DFT results

Si-site-doped SiGe (F-43m) with 3.7×10²⁰ Se atoms per cm³ (1.56% of that sublattice), ordered alloy, periodic array of neutral dopants, at the undoped r2SCAN lattice, a competing form, site symmetry 3m by DFT-r2SCAN (remark: not checked against measurements) => total-energy difference from the preferred dopant configuration with site point group -43m 0.47 eV, average distance from Se to its nearest neighbors 2.655 Å, d_min(Se–NN) 2.479 Å, max. Se NN distance 3.181 Å, displacement of the Se atom from its ideal lattice site 1.00 Å